Calculated properties

r2SCAN meta-GGA predicts that orthorhombic Ni$_3$RhFe$_4$ (space group Pmma) has an electronic DOS in a window of about ±0.4 eV centered on the Fermi energy of 0.765 states/eV per atom, a DOS spin polarization near E$_F$ of -61.71 % and a largest single-site spin moment (m$_{max}$) of 3.117 μB. GGA-PBEsol gives orthorhombic SnIn$_2$Cd$_2$Sr$_8$Si$_3$ (space group Fmm2) a formation energy referenced to the Pmm2 phases of Sr$_4$CdInSi$_2$ and Sr$_4$CdInSn$_2$ of 5.774 meV/atom. HSE06 hybrid DFT predicts that a neutral missing Ga atom (4-fold site) in tetragonal SnGa$_3$Au$_4$Ba$_2$ (space group P$\bar{4}$m2) (30-atom cell, from the pure elements) (remark: doubtful: it includes the strain energy of another functional's geometry) has an E$_{form}$ of 0.5 eV. GGA-PBEsol predicts that a neutral As vacancy (site 2 of 4) in In6NPAs4 (space group Pm) (24-atom cell, from the pure elements) has an E$_{form}$ of 1.9 eV. GGA-PBEsol predicts that a (11$\bar{2}$0)-oriented surface of rhombohedral RhKSe$_2$ (space group R$\bar{3}$m) (9.6 Å film) has an electron affinity of 3.6 eV. GFN1-xTB (tight binding) predicts that rhombohedral AlTi$_8$S$_9$ (space group R3m) (far pair) has an electronic DOS in a window of about ±0.4 eV centered on the Fermi energy of 2.328 states/eV per atom. GGA-PBEsol predicts that orthorhombic BiMnO$_4$ (space group Cmmm) has a magnetic moment of 0.5 μB/atom. DFT-LDA predicts that the (11-20) surface of Al4PAsSb2 (space group P3m1) (10.3 Å film) has an electron affinity of 4.1 eV. r2SCAN meta-GGA predicts that monoclinic Sc$_2$Mg$_3$SiO$_8$ (space group Cm) has a computed band gap of 4.6 eV. HSE06 hybrid DFT predicts that a Sn dopant on a Ge site (next to 2 C and 2 Si) in orthorhombic Ge$_2$Si$_7$C (space group Imm2) (25% Sn) has a computed largest eigenvalue gap in the neighborhood of the Fermi level of 0.276 eV and a computed energy gap between occupied and unoccupied states of 0.276 eV. GGA-PBEsol gives tetragonal NbTa$_2$TiC$_4$ (space group P4mm) an elastic constant C$_{33}$ of 694.3 GPa, an elastic constant C$_{44}$ of 180.7 GPa, a polycrystalline Poisson's ratio ν (Hill average) of 0.217, a polycrystalline P-wave velocity of 7.602 km/s, an isotropic aggregate V$_S$ of 4.572 km/s and a θ$_D$^el of 682.4 K. r2SCAN meta-GGA predicts that a (010)-oriented surface of orthorhombic BiPd$_4$As$_3$ (space group Imm2) (18.0 Å film) has an electronic DOS in a window of about ±0.2 eV centered on the Fermi energy of 0.493 states/eV per atom. r2SCAN+D3(BJ) predicts that a N dopant on an O site (1-fold site) in tetragonal BaH$_5$O$_3$Br (space group P4/nmm) (1 in 12) has a total spin moment per cell of 1 μB. HSEsol gives the (100) surface of Ti2TaNbN4 (space group I4/mmm) (6.5 Å film) (remark: doubtful: it includes the strain energy of another functional's geometry) a surface energy per unit area of 1.6 J m⁻². r2SCAN meta-GGA predicts that a neutral missing Bi atom in rhombohedral Bi$_2$AuPd$_3$Sb$_6$ (space group R$\bar{3}$) (48-atom cell) has an electronic DOS in a window of about ±0.4 eV centered on the Fermi energy of 0.401 states/eV per atom. HSE06+D3 gives a two-dimensional (2D) nanosheet of monoclinic HfTe$_5$ (space group Cm) (1 layer) a cleavage energy of 0.2 J m⁻². GGA-PBEsol gives Se substituting for P (site 2 of 6) in WMo3P6As2 (space group Cm) (1 in 18) a substitution energy of 1.2 eV. r2SCAN meta-GGA predicts that an Ag dopant on a Cu site (next to 4 Cu, 4 Mg and 4 Pd) in orthorhombic Cu$_3$Pd$_3$Mg$_2$ (space group Pmmm) (1 in 12) has a substitution energy of -0.1 eV. r2SCAN+D3(BJ)-ATM gives the (10-10) surface of MgZn2O3 (space group P-3m1) (10.4 Å film) an electron affinity of 5.0 eV. N12-SX gives a (100)-oriented surface of orthorhombic Al$_2$GaPSb$_2$ (space group Imm2) (6.3 Å film) an electron affinity of 4.7 eV. r2SCAN meta-GGA gives Ga substituting for Al (site 1 of 6) in Ni3CuAl6 (space group P3m1) (16.7% Ga) an a of 4.027 Å, a c of 9.802 Å, a ⟨d⟩ from the doped site to its 6 NNs of 2.444 Å and a per-atom volume change ΔV/V$_0$ of 0.146 %. r2SCAN meta-GGA predicts that the (100) surface of MgCdZn4O6 (space group C2/m) (13.0 Å film) has a mean NN distance of 2.125 Å, a slab thickness between the outermost nuclei of 11.10 Å and a shortest nearest-neighbor distance of 2.051 Å. r2SCAN meta-GGA gives a Pd dopant on an Au site (next to 11 Au, 1 Pt and 1 Sr) in triclinic Au$_{11}$PtSr (space group P$\bar{1}$) (1 in 22) an electronic DOS in a window of about ±0.4 eV centered on the Fermi energy of 0.291 states/eV per atom. r2SCAN meta-GGA predicts that a (100)-oriented surface of tetragonal BiBaS$_2$F (space group P4/nmm) (6.3 Å film) has a surface energy per unit area of 0.7 J m⁻². r2SCAN meta-GGA predicts that hexagonal ZnLaSi (space group P6$_3$/mmc) has an a of 4.212 Å and a c of 17.65 Å. HSEsol predicts that a (110)-oriented surface of tetragonal ordered Zr$_{0.5}$Ti$_{0.5}$O$_2$ (space group I4$_1$md) (7.1 Å film) has a valence band maximum below the vacuum level of 8.6 eV. mBEEF predicts that K substituting for Sr (5-fold site) in Sr3Sn2O7 (space group Cmcm) (1 in 12) has a computed largest eigenvalue gap in the neighborhood of the Fermi level of 3.015 eV and a computed energy gap between occupied and unoccupied states of 0.000 eV. r2SCAN meta-GGA gives a (100)-oriented surface of monoclinic InAgRbCl$_6$ (space group C2) (13.8 Å film) a valence band maximum below the vacuum level of 6.5 eV. DFT-LDA predicts that a (11$\bar{2}$0)-oriented surface of trigonal NiPt$_2$Ti$_3$Ge$_3$ (space group P3m1) (8.2 Å film) has a valence band maximum below the vacuum level of 4.2 eV. HISS predicts that a neutral missing Mg atom (site 3 of 3) in triclinic Pt$_3$Mg$_5$ (space group P$\bar{1}$) (32-atom cell) has an electronic DOS in a window of about ±0.4 eV centered on the Fermi energy of 0.269 states/eV per atom. GGA-PBEsol predicts that orthorhombic BiPtSe (space group Pmn2$_1$) (remark: doubtful: the average over energy may be far from the value at the Fermi level itself, and can even change the other way) has an electronic DOS in a window of about ±0.4 eV centered on the Fermi energy of 0.452 states/eV per atom. GGA-PBEsol predicts that a (100)-oriented surface of tetragonal GaCu$_2$BaS$_4$ (space group I$\bar{4}$2m) (15.8 Å film) (remark: doubtful: the cell's symmetry or starting geometry may have kept it from a lower structure) has an electronic DOS in a window of about ±0.2 eV centered on the Fermi energy of 0.584 states/eV per atom.